Computed values

Mn3NiP2 (Pmc2_1, no. 26), (010)-oriented surface by RPBE (remark: on (010), next to Mn and Ni) -> E_ads(dissociated N2, adjacent fragments, RPBE) 0.54 eV
Hf2Ti3Ge4 (P2_1/c, no. 14), (100)-oriented surface by r²SCAN -> r²SCAN adsorption energy E_ads of molecularly adsorbed H2O -1.19 eV
InSiTe3 (P-31m, no. 162), point defect C_i by r²SCAN+rVV10, against HSE06's band edges -> donor ionisation energy (EC − ED) 0.45 eV, acceptor ionization energy 0.65 eV, depth ΔE of the deepest defect level from the closer of Ec and Ev 0.45 eV
ZrSn (Fm-3m, no. 225) by r²SCAN -> theoretical density 6.99 g/cm3, atomisation energy per atom 4.90 eV per atom, density of states at the Fermi level 0.24 per eV per atom
beta-Al2TiO5 (Cmcm) by HSE06 (remark: without LO-TO splitting) -> highest phonon wavenumber at q = 0 (without LO–TO splitting) 907 cm-1
B3 BeTe by r²SCAN+rVV10, averaged at 300 K -> direction-averaged hole mass 0.41 m_0
Sr2La8GeSi5O26 (P1, no. 1) by r²SCAN -> formation energy from the elements -3.47 eV per atom
Bi2(SO4)3 (C2/c) by G0W0 from r²SCAN -> one-shot GW band gap 7.09 eV
Hf2In (I4/mcm, no. 140), (321)-oriented surface by r²SCAN+rVV10 -> E_vac − EF 4.01 eV
AgCdAlTe3 (Cm) by HSE06+D3 -> formation energy from the elements -0.39 eV per atom
CrTi7(CO3)16 (P-1, no. 2) by r²SCAN (remark: the magnetic order is undecided) -> net magnetization 0.03 μB/atom
Th2Se5 (Pbcn, no. 60) by HSE06 -> theoretical bandgap 1.36 eV
Mg6Bi2PN (Fm-3m, no. 225) by r²SCAN -> elastic shear modulus 42 GPa, E-modulus 103 GPa
CsCl-type RhGa, (110)-oriented surface by r²SCAN -> E_vac − EF 4.93 eV
PbFCl-type BiOBr, (001)-oriented surface by band alignment (HSE06, as a correction to r²SCAN+rVV10) -> height of the HSE06 conduction band edge above the water reduction level at pH 7 -0.55 eV, band-edge overpotential for oxygen evolution χ(O₂) at pH 7 (HSE06) 2.33 eV, HSE06 limiting driving force for water splitting at pH 7 on the most stable surface -0.55 eV
stannite Cu2HgSiTe4 by r²SCAN+rVV10 -> elongation of the equilibrium crystal habit 1, Wulff shape flatness 1.15, area fraction of the dominant facet family in the Wulff shape 36 %, Wulff-averaged surface energy 0.499 J/m2, formation energy ΔEf for a 5 nm crystallite -0.019 eV per atom, sphericity (Wulff construction) 0.95
Cu2MoO4 (I4_1/amd, no. 141), (001)-oriented surface by r²SCAN -> surface energy σ 0.10 J/m2
Rb2PbO3 (Cmc21) by r²SCAN+rVV10 -> bulk modulus B 47 GPa
Na2CdSnS4 (Pmn2_1, no. 31) by r²SCAN -> minimum site-exchange energy of two unlike atoms 0.44 eV
Pt3In2 (P6_3/mmc, no. 194) by r²SCAN -> atomic volume 18.9 Å3/atom
LiZrPd6 (P4/mmm, no. 123), (201)-oriented surface by the study of adsorption in BEEF-vdW (on RPBE's structures) -> σ_BEEF-vdW(ΔE_ads(H)) 0.11 eV, σ_BEEF-vdW(ΔE_ads(S)) 0.25 eV, σ_BEEF-vdW(ΔE_ads(H) − ΔE_ads(S)) 0.17 eV
Mg2Te3O8 (C2/c, no. 15), (110)-oriented surface by r²SCAN+rVV10 (remark: about 0.4 eV less on a face of like energy) -> depth of the conduction band minimum below the vacuum level in semilocal DFT 2.56 eV, semilocal ionisation potential IP = E_vac − EV 6.40 eV
Cd4MnTe4Se (I-4, no. 82) by HSE06 -> theoretical minimum direct band gap 1.85 eV
CdZnSe2 (I-42d), (110) surface by r²SCAN -> surface energy σ 0.39 J/m2